First-principles data

compound & case & functional & remark & band center of the second-lowest Ta d-derived conduction-band level relative to E_VBM [eV] & onset of the second-lowest Ta d-derived conduction-band level above the VBM [eV] & top of the second-lowest Ta d sub-band lying in the conduction band relative to the valence band maximum [eV] & occupation of the second-lowest conduction-band Ta d level [%] & Ta site projection of the second Ta d-derived level from the bottom of those in the conduction band [%] \\
\hline
ZnO (P63mc) with Ta on 1.39% of the Zn sites (5.9×10²⁰ cm⁻³) & periodic array of neutral dopants, at the undoped r2SCAN lattice, site symmetry 3m, no spin-orbit coupling & TASK on r2SCAN geometries & not checked against measurements; another form is close in energy, and other methods may prefer it & 5.71 & 5.63 & 5.79 & 0.0 & 48 \\